Calculations on hexagonal AlB$_{4}$O$_{6}$N (space group P6$_{3}$mc) with r²SCAN yield a computed E$_{g}$ of 8.1 eV.
With HSE06, we obtain for rhombohedral Ba$_{2}$Mg(BO$_{3}$)$_{2}$ (space group R$\bar{3}$m) a formation energy of -2.9 eV/atom.